Computed values

B4Ca (space group P4/mbm)
functional: r²SCAN+rVV10
ΔE_f: -0.47 eV per atom

C8O4Se2 (space group Pnnm)
functional: r²SCAN+rVV10
remark: no self-trapped carrier was found
self-trapping energy E_ST of a hole: 0.00 eV

(104)-oriented B3BeTa4 surface (space group Amm2)
functional: DFT (r2SCAN)
γ_surf: 3.64 J/m^2

AsNa3S3 (space group P213)
functional: DFT (r2SCAN)
net magnetic moment μ: 0.00 μB/atom

(0001)-oriented CTh2 surface (space group R-3m)
functional: r²SCAN+D4
work function: 3.51 eV

Ga2NV3 (space group P4132)
functional: r²SCAN+rVV10
mean atomic volume: 11.7 Å³/atom

HfO8Zr3 (space group P1)
functional: DFT (r2SCAN)
mean atomic volume: 11.3 Å³/atom

Cu3LiNi2 (space group P4mm)
functional: r²SCAN+rVV10
crystal density: 7.92 g/cm³
formation energy with respect to competing phases: 36 meV/atom
atomisation energy per atom: 3.94 eV per atom
N(E_F): 0.56 per eV per atom